elementary step AlF3* + * → AlF2* + F* on RuAl(100) with Al termination by RPBE//rev-vdW-DF2 (remark: this method puts whole depositions too far uphill) → reaction energy (each species adsorbed separately) 0.63 eV
porous OSG (SiCOH) with CH3/Si = 2/3 (Si27C18O45H54 cell), reaction Si-CH3 + NH3 → Si-NH2 + CH4 of one molecule with one Si-CH3 bond, at one 1.84 Å bond picked as typical, with the attacked Si bonded to 3 O and 1 C, and the leaving C to 3 H and 1 Si at angles of 109°, 111° and 112° to the bond by PBE0-D3(BJ) on r2SCAN+rVV10 geometries (remark: the same calculation in r2SCAN+rVV10 missed its lab check on reaction energies; the glass is a bond-switching model) → reaction energy (from the free gas and the empty glass, with the by-product removed to the gas, negative if favourable) -0.59 eV